The Cu interstitial in alpha-Al2O3 (space group R-3c) (most favourable atomic arrangement for each defect charge) was studied in r2SCAN meta-GGA (remark: not checked against measurements), where its transition level above valence band (+2/+1) equals 2.09 eV, its pressure coefficient of the transition level's height above the valence band (+2/+1) equals -8 meV/GPa and its pressure coefficient of the transition level's depth below the conduction band (+2/+1) equals 57 meV/GPa.
an extra Co atom in amorphous CaMgSi2O6 (mean over cells' lowest sites) was studied in DD-PBE0 on r²SCAN geometries (remark: not checked against measurements; a learned potential made the glass), where its transition level above valence band (+3/+2) equals 1.89 eV and its transition level above valence band (+2/+1) equals 5.51 eV.
Within HSE06 hybrid DFT, Li on Si's site in α-quartz SiO2 (space group P3221) (remark: not converged with the cell's size; the host's gap may be too narrow) is found to have a transition level above valence band (+3/+2) of 1.62 eV and a transition level below conduction band (+3/+2) of 6.20 eV.
Within HSE06 hybrid DFT, a Co atom occupying an Al lattice site in YAl3N4 (space group Cm) (chemically ordered alloy, 2a site, 4 N neighbors, mean bond length 1.96 Å) (remark: less sure for a partly filled d or f shell; the host's gap may be too narrow; this method missed its lab check) is found to have a transition level above valence band (0/-1) of 1.31 eV and a transition level below conduction band (0/-1) of 2.43 eV.